Computed values

| Crystal | System | Theory | Wiberg index of the scissile Si–Ge bond to the leaving group | IAO partial charge of the central Si [e] | Leaving-germanium IAO charge [e] |
|---|---|---|---|---|---|
| intermediate in the aqueous oxidation of the Si-Ge bond of Si(OH)2-Ge on an edge of a ten-atom cage cut from silicon and capped with H, as on a (100) face, with Si elsewhere (a cluster model of SiGe) by peracetic acid | 3 further explicit waters, etchant at 1 mol/L, multistep oxidation; at this point: adduct | ωB97M-V/SMD//B3LYP-D4 | 0.80 | 1.18 | -0.14 |
| the second transition state in the aqueous oxidation of the Si-Ge bond of SiH2-Ge on an edge of a ten-atom cage cut from silicon and capped with H, as on a (100) face, with Si elsewhere (a cluster model of SiGe) by HO2⁻ | 3 further explicit waters, etchant at 1 mol/L, multistep oxidation; at this point: Ge-O forms, Si-Ge breaks and O-O breaks | ωB97M-V/SMD//B3LYP-D4 | 0.31 | 0.75 | -0.30 |
| third transition state in the aqueous oxidation of the Si-Ge bond of SiH2(OH)-GeH3 (a cluster model of SiGe) by H2O2 with F⁻ | 3 further explicit waters, etchant at 1 mol/L, its parts already together, multistep oxidation; at this point: Ge-O forms, Si-Ge breaks, O-O breaks and H transfer | ωB97M-V/SMD//B3LYP-D4 | 0.62 | 1.09 | 0.09 |